DFT results

With r2SCAN, we obtain for SrAu2O4 [I41/a] a bulk modulus B_0 of 109 GPa.

Calculations on orthorhombic Bi2PdCa3 [Pnma, no. 62] with r2SCAN yield a bulk modulus B_0 of 42 GPa.

With r2SCAN, we obtain for orthorhombic CuLuO3 [Pnma, no. 62] a bulk modulus B_0 of 152 GPa.

Calculations on orthorhombic Sn7Ti3O20 [Cmmm, no. 65] with r²SCAN+rVV10 yield a bulk modulus B_0 of 221 GPa.

Calculations on orthorhombic Sc5Si6 [Cmmm, no. 65] with r²SCAN+rVV10 yield a bulk modulus B_0 of 108 GPa.

Calculations on rhombohedral WMg3O6 [R-3, no. 148] with r2SCAN yield a bulk modulus B_0 of 146 GPa.

Calculations on Au3GaAl2 [P21/m] with r2SCAN yield a bulk modulus B_0 of 112 GPa.

With PBEsol, we obtain for hexagonal Sn3Zr5O [P63/mcm, no. 193] a bulk modulus B_0 of 133 GPa.

With r2SCAN, we obtain for Al2SiSe [I-42d] a bulk modulus B_0 of 65 GPa.

With r2SCAN, we obtain for U3Ge [Pm-3m] a bulk modulus B_0 of 136 GPa.

Calculations on CuIn3As2Se2 [Cmm2] with r²SCAN+rVV10 yield a bulk modulus B_0 of 59 GPa.

Calculations on tetragonal Ba2OTe [P4/nmm, no. 129] with r²SCAN+rVV10 yield a bulk modulus B_0 of 41 GPa.

Calculations on orthorhombic InAc3S6 [Cmc21, no. 36] with r²SCAN+rVV10 yield a bulk modulus B_0 of 58 GPa.

Calculations on tetragonal Cu4GeP8 [I41/a, no. 88] with r²SCAN+rVV10 yield a bulk modulus B_0 of 99 GPa.

With r2SCAN, we obtain for tetragonal Rh4ThB4 [P42/nmc, no. 137] a bulk modulus B_0 of 249 GPa.

Calculations on orthorhombic MoMg3N4 [Pmn21, no. 31] with r2SCAN yield a bulk modulus B_0 of 128 GPa.